Simulation summary

ZnGe₂P₂ in P2
functional: r²SCAN+rVV10
volume per atom: 20.3 A^3/atom